Calculated properties

[PBEsol+DMFT] MnO3Zn2 in Cc, No. 9, neutral point defect Vac_{Zn} (site 2 of 2), periodic cell with 36 atoms: largest paramagnetic-state d-shell local moment at long times = 4.816 Bohr magnetons, max. instantaneous d moment = 4.835 Bohr magnetons
[r²SCAN+SOC] RuB2 in Pmmn, Y substituting for Ru, 1 in 8 (remark: doubtful: it includes the strain energy of another functional's geometry): energy of substitution = 3.3 eV
[GGA-PBEsol] Au4Ba7Ca4Zr in Fmm2, No. 42, near configuration (remark: doubtful): defect pairing energy (negative when pairing is favourable) = -0.256 eV
[rSCAN] cesium graphite in P6/mmm, No. 191, (10-10) slab, film thickness 12.9 Å: near-Fermi-level density of states (DOS, window half-width ≈ 0.2 eV) = 0.378 states/eV per atom
[r²SCAN] CuYZn in P31m, No. 157, point defect Al_{Zn}, sublattice concentration 1/9: cell length a = 7.049 Å, unit-cell parameter c = 3.887 Å, ⟨dNN⟩ (dopant site, 12-fold coordination) = 2.955 Å, relative change in volume per atom = 0.331 %
[GGA-PBEsol] Ge2LuO8Ta in I-4, No. 82, neutral point defect Vac_{Ge} (site 2 of 2), 24-atom supercell, elemental reference states: E_f = 10.8 eV
[r²SCAN] Br4Cs2I2Tc in I4/mmm, No. 139, neutral point defect Vac_{Cs}, periodic cell with 36 atoms: mean radial shift ⟨Δr⟩ of the defect's first neighbours (negative if inward) = -0.151 Å, maximum change in position of a host atom = 0.341 Å
[DFT-LDA] Ge3Pd4Pt2 in Amm2, No. 38 (remark: doubtful: the cell and its end members may not have kept one structure): ΔE_mix vs. P-62m Pt2Ge and P-62m Pd2Ge = -24.47 meV/atom
[GGA-PBEsol] AuHf4N2Sn in P-6m2, No. 187, (11-20) slab, film thickness 6.5 Å: near-Fermi-level density of states (DOS, window half-width ≈ 0.2 eV) = 0.575 states/eV per atom
[r²SCAN] Ag5Al3 in P-4m2, No. 115, point defect Si_{Al} (next to 8 Ag and 4 Al), sublattice concentration 1/12: near-Fermi-level density of states (DOS, window half-width ≈ 0.4 eV) = 0.269 states/eV per atom
[BEEF-vdW] CuBSSe in Cc, (010) surface, 14.4 Å film (remark: doubtful: it includes the strain energy of another functional's geometry): surface formation energy = 0.3 J/m²
[optPBE-vdW] ordered Mg2.5Zn0.5Cu2 in P4/mmm, No. 123, (101) slab, film thickness 9.2 Å (remark: doubtful: it includes the strain energy of another functional's geometry): surface formation energy = 1.1 J/m²